DFT results

Sr3CuAg2As3 (space group R32), -2% biaxial strain in the (10-10) plane by HSE12s → density of states within about 0.2 eV of the Fermi level 0.051 states/eV per atom, energy relative to the unstrained cell 7.188 meV/atom, mean in-plane stress, positive in tension -2.430 GPa
trigonal NbV3CN3 (space group No. 156), keeping the NbW3CN3 lattice by r2SCAN+D3(BJ)-ATM (remark: doubtful: the average over energy may be far from the value at the Fermi level itself, and can even change the other way) → density of states within about 0.2 eV of the Fermi level 0.527 states/eV per atom
trigonal TiWCrC3 (space group No. 156) by r2SCAN+rVV10 → density of states within about 0.2 eV of the Fermi level 0.276 states/eV per atom, spin polarisation near the Fermi level 15.80 %, largest spin moment on one atom 2.179 μB
tetragonal BaPb2MgO (space group No. 123) by LDA → density of states within about 0.2 eV of the Fermi level 0.383 states/eV per atom
orthorhombic TiVGe4 (space group No. 22) by r2SCAN+SOC → density of states within about 0.2 eV of the Fermi level 0.424 states/eV per atom
CaZn2In (space group Fm-3m) by PBEsol → density of states within about 0.2 eV of the Fermi level 0.317 states/eV per atom, shear modulus (Hill average) 25.27 GPa, Young's modulus (Hill average) 65.21 GPa, elastic constant C11 74.92 GPa, elastic constant C12 40.31 GPa, elastic constant C44 32.57 GPa
trigonal ordered Sn0.5Ge0.5 (space group No. 164), external pressure of 1 GPa by HSE06 → density of states within about 0.2 eV of the Fermi level 0.134 states/eV per atom
trigonal ZrMoSe3Te (space group No. 156), -1% biaxial strain parallel to (0001) by rVV10 → density of states within about 0.2 eV of the Fermi level 0.500 states/eV per atom, energy relative to the unstrained cell 2.035 meV/atom, mean in-plane stress, positive in tension -1.092 GPa
trigonal ordered HfSSe0.5Te0.5 (space group No. 156), keeping the Ti2S2SeTe lattice by rVV10 → density of states within about 0.2 eV of the Fermi level 0.285 states/eV per atom
trigonal Ti3TaC2As2 (space group No. 156) by TM → density of states within about 0.2 eV of the Fermi level 0.497 states/eV per atom
orthorhombic NbPt2 (space group No. 71), shear strain of +4.5% between the [100] and [001] directions by BLYP → density of states within about 0.2 eV of the Fermi level 0.642 states/eV per atom, mean Fermi velocity 5.559 10⁵ m/s, energy relative to the unstrained cell 6.667 meV/atom, shear stress 2.761 GPa
monoclinic YScAu4 (space group No. 12) by vdW-DF-cx → density of states within about 0.2 eV of the Fermi level 0.362 states/eV per atom
hexagonal TiAg3 (space group No. 194), +1% biaxial strain parallel to (0001) by r2SCAN-L → density of states within about 0.2 eV of the Fermi level 0.841 states/eV per atom, spin polarisation near the Fermi level 36.03 %, largest spin moment on one atom 1.059 μB
TiSiTa2C4 (space group P2/m), on the lattice of TiAlTa2C4 by HSE06 → density of states within about 0.2 eV of the Fermi level 0.263 states/eV per atom
V6B3C (space group Amm2), on the lattice of Mo6B3C by PBEsol → density of states within about 0.2 eV of the Fermi level 0.386 states/eV per atom
2H-NbSe2, shear strain of +1.5% between the [1-100] and [0001] directions by r2SCAN → density of states within about 0.2 eV of the Fermi level 0.927 states/eV per atom
L21 ScAg2In by SCAN → density of states within about 0.2 eV of the Fermi level 0.359 states/eV per atom, mean Fermi velocity 6.629 10⁵ m/s
rhombohedral In5N2PAs2 (space group No. 160), +0.8% biaxial strain parallel to (0001) by EV93 → density of states within about 0.2 eV of the Fermi level 0.078 states/eV per atom
orthorhombic Rh5Sb3 (space group No. 65) by HISS → density of states within about 0.2 eV of the Fermi level 0.602 states/eV per atom
monoclinic Ca2LuWO6 (space group No. 12) by PBEsol → density of states within about 0.2 eV of the Fermi level 0.425 states/eV per atom, shear modulus (Hill average) 70.47 GPa, Young's modulus (Hill average) 184.4 GPa, Poisson's ratio (Hill average) 0.308, longitudinal speed of sound in a polycrystal 6.018 km/s, transverse speed of sound in a polycrystal 3.168 km/s
tetragonal CaFe2Al3 (space group No. 123) by HSE06 → density of states within about 0.2 eV of the Fermi level 0.243 states/eV per atom, spin polarisation near the Fermi level -0.59 %, largest spin moment on one atom 2.771 μB
MgHfPtZn (space group F-43m), +0.75% biaxial strain in the (001) plane by rSCAN → density of states within about 0.2 eV of the Fermi level 0.434 states/eV per atom, mean Fermi velocity 4.560 10⁵ m/s
B2 MnPd (space group Pm-3m), +1.8% shear strain between [110] and [001] by PBEsol (remark: not the ground state) → density of states within about 0.2 eV of the Fermi level 0.585 states/eV per atom, spin polarisation near the Fermi level -54.94 %, largest spin moment on one atom 3.942 μB, energy relative to the unstrained cell 1.403 meV/atom, shear stress 1.704 GPa [observed: unstrained MnPd (P4/mmm): ordered moment 4.4 μB (for Mn, neutron diffraction)]
orthorhombic TaNb2Ti2Mo (space group No. 65) by r2SCAN → density of states within about 0.2 eV of the Fermi level 1.462 states/eV per atom
orthorhombic CaAgGa2Si (space group No. 44), keeping the CaCuGa2Si lattice by HSE12+SOC → density of states within about 0.2 eV of the Fermi level 0.150 states/eV per atom
antiperovskite Mn3HgN by LDA (VWN) (remark: not the ground state) → density of states within about 0.2 eV of the Fermi level 0.866 states/eV per atom, spin polarisation near the Fermi level -37.60 %, largest spin moment on one atom 2.908 μB
trigonal ordered SnSi1.5Ge0.5C2 (space group No. 156), uniaxially strained by +1% along [11-20] by OFR2 → density of states within about 0.2 eV of the Fermi level 0.095 states/eV per atom
monoclinic Cu3Au2Sn (space group No. 12), -3% biaxial strain parallel to (010) by LDA (remark: doubtful: it relaxed to a cell whose proportions differ from the given one's by over 8%) → density of states within about 0.2 eV of the Fermi level 0.287 states/eV per atom, energy relative to the unstrained cell 5.516 meV/atom, mean in-plane stress, positive in tension -1.885 GPa
TiIr2Al (space group Fm-3m) by HSE06 → density of states within about 0.2 eV of the Fermi level 0.850 states/eV per atom, mean Fermi velocity 2.634 10⁵ m/s
tetragonal Ti2Mo2Ru (space group No. 139) by PBEsol → density of states within about 0.2 eV of the Fermi level 0.471 states/eV per atom, shear modulus (Hill average) 109.2 GPa, Young's modulus (Hill average) 281.3 GPa, elastic constant C11 429.6 GPa, elastic constant C12 110.4 GPa, elastic constant C13 131.5 GPa
orthorhombic MoPt2 (space group No. 71), -3% uniaxial deformation along [010], cell otherwise fixed by HSE06 → density of states within about 0.2 eV of the Fermi level 0.459 states/eV per atom, mean Fermi velocity 6.612 10⁵ m/s, energy relative to the unstrained cell 20.88 meV/atom, uniaxial stress, positive in tension -15.56 GPa
Fe2Co3Ge (space group P-3m1) by MS-PBEl → density of states within about 0.2 eV of the Fermi level 0.396 states/eV per atom, spin polarisation near the Fermi level -16.21 %, largest spin moment on one atom 3.003 μB